First-principles data

The (100) face of Sc1 Se1 Zr1 in P4/nmm, tetragonal (11.3 Å thick film) was studied in PET-OMat-S (machine-learned potential), where its E_surf equals 1.19 J m-2.
Within HSE06, H substituting for O in NiAl2O4 in I41/amd (1 in 16) is found to have an electronic density of states near the Fermi level (within about 0.4 eV) of 0.000 states/eV per atom, a total spin magnetic moment of the cell of 7 Bohr magnetons and a highest spin moment of any atom of 1.731 Bohr magnetons.
A neutral Cu monovacancy (V_Cu) (12-fold site) in Ag7 Cu3 in R-3m, rhombohedral (supercell size: 40 atoms) was studied in r2SCAN, where its mean outward relaxation of the nearest neighbours around the defect equals -0.044 Å and its maximum host-atom displacement equals 0.114 Å.
Within HSE06, ordered AgAl0.25Ga0.75S2 in C2, monoclinic is found to have a computed band gap of 2.48 eV.
Within r2SCAN, a neutral Ir vacancy (next to 10 Ir and 2 Pt) in Ir7Pt in Fm-3m (32-atom cell) is found to have an electronic density of states near the Fermi level (within about 0.4 eV) of 1.025 states/eV per atom.
The (001) face of Nb2 Si6 Ta1 in C222, orthorhombic (13.1 Å thick film) was studied in PBEsol, where its E_surf equals 2.49 J m-2.
Within PBEsol, Sc2Ti2Ni8AlGa3 in Cm is found to have a volume per atom of 13.5 Å³/atom.
Within HSE06, the (001) face of Au1 Ni1 Y1 in P2_1/c, monoclinic (3.4 Å thick film) (remark: doubtful: it includes the strain energy of another functional's geometry) is found to have an E_surf of 1.44 J m-2.
Pt4 Sn1 in I4/m, tetragonal was studied in HSE06, where its electronic density of states near the Fermi level (within about 0.2 eV) equals 0.481 states/eV per atom.
Within PBEsol, Co2 Si1 Zn1 in Fm-3m, cubic is found to have a VRH Poisson's ratio of 0.344, a polycrystalline P-wave velocity of 6.373 km/s, a vt (polycrystal) of 3.112 km/s and a θD from the mean sound velocity of 472.1 K.
Within r2SCAN+D3(BJ)-ATM, Ge1 Pt2 Sr1 in P6_3/mmc, hexagonal is found to have an E_f of -0.77 eV atom⁻¹.
The (100) face of lutetium scandium oxide (LuScO3) in Pnma, orthorhombic (8.4 Å thick film) was studied in vdW-DF-cx (remark: doubtful: it includes the strain energy of another functional's geometry), where its E_surf equals 1.64 J m-2.
F8 Ni1 Y2 in C2/m, monoclinic was studied in PBEsol, where its highest spin moment of any atom equals 1.677 Bohr magnetons.
Within optB88-vdW, a Sc substitutional on Ti (Sc_Ti) in Ca4 N4 Ti1 in P-1, triclinic (site fraction 1/4) (remark: doubtful: the moment doesn't fit the electron count, so bands are partly filled on this k-mesh) is found to have a total spin magnetic moment of the cell of 0.768 Bohr magnetons and a highest spin moment of any atom of 0.151 Bohr magnetons.
Within PET-OMat-S (machine-learned potential), a S substitutional on N (S_N) in In1 N1 Ti3 in Cmmm, orthorhombic (site fraction 1/6) is found to have a substitution energy E_sub of 1.87 eV.
Neutral antisite Si on the Rh sublattice (Si_Rh) (11-fold site) in Nb1 Rh5 Si1 in P4/mmm, tetragonal (supercell size: 28 atoms) was studied in SOGGA, where its electronic density of states near the Fermi level (within about 0.4 eV) equals 0.660 states/eV per atom.